Calculated properties

## BiSb$_3$S$_6$, two-dimensional structure
RPBE results
remark: doubtful: it relaxed to a cell whose proportions differ from the given one's by over 8%
EA: 4.84 eV